SnOsTaLi in F-43m
functional: PBEsol
reciprocal of the direction-averaged inverse hole effective mass: 0.494 m_0
G_VRH: 87.39 GPa
isotropic Young's modulus in the Voigt–Reuss–Hill (VRH) scheme: 227.5 GPa
C11: 267.6 GPa
C12: 152.7 GPa